When [Ru(C3H4N2)2(H2O)4]2+ (solvent: water) (octahedral, singlet, ligand bound by 2 ring N, protonated at ring N ×2; ligand, in any protonation state: imidazole) is calculated with ωB97M-V/SMD//B3LYP-D4 with no outer waters, the IAO net charge q(Ru) is 0.84 e, the mean intrinsic atomic orbital charge per imidazole ligand is 0.26 e, the average IAO charge per water ligand is 0.16 e and the max q_IAO(H) is 0.434 e.